Calculated properties

DFT (r2SCAN) run on BaIr2B2 [I4/mmm] (remark: without LO-TO splitting) finished: highest-frequency Γ mode without LO–TO splitting = 584 cm^-1
r²SCAN+rVV10 run on ordered Cs0.5K0.5CaSb [P4mm] (remark: without LO-TO splitting) finished: highest-frequency Γ mode without LO–TO splitting = 203 cm^-1
DFT (r2SCAN) run on Co [P4132] (remark: without LO-TO splitting) finished: highest-frequency Γ mode without LO–TO splitting = 322 cm^-1
DFT (r2SCAN) run on SrHCl [P4/nmm] (remark: without LO-TO splitting) finished: highest-frequency Γ mode without LO–TO splitting = 969 cm^-1
DFT (r2SCAN) run on YSeF [Cmcm] (remark: without LO-TO splitting) finished: highest-frequency Γ mode without LO–TO splitting = 466 cm^-1
DFT (r2SCAN) run on Ba2InO3Br [P4/nmm] (remark: without LO-TO splitting) finished: highest-frequency Γ mode without LO–TO splitting = 577 cm^-1
DFT (r2SCAN) run on CsGeB3O7 [Pna21] (remark: without LO-TO splitting) finished: highest-frequency Γ mode without LO–TO splitting = 1499 cm^-1
DFT (r2SCAN) run on Zr3O [R32] (remark: without LO-TO splitting) finished: highest-frequency Γ mode without LO–TO splitting = 436 cm^-1
r²SCAN+rVV10 run on NH4CdCl3 [Pnma] (remark: has imaginary modes; without LO-TO splitting) finished: highest-frequency Γ mode without LO–TO splitting = 3429 cm^-1
r²SCAN+rVV10 run on C20H20MnN2O8 [P-1] (remark: without LO-TO splitting) finished: highest-frequency Γ mode without LO–TO splitting = 3490 cm^-1
DFT (r2SCAN) run on Ba3Cu2Sc2O5S2 [I4/mmm] (remark: without LO-TO splitting) finished: highest-frequency Γ mode without LO–TO splitting = 715 cm^-1
DFT (r2SCAN) run on CoAlCr4S8 [F-43m] (remark: without LO-TO splitting) finished: highest-frequency Γ mode without LO–TO splitting = 428 cm^-1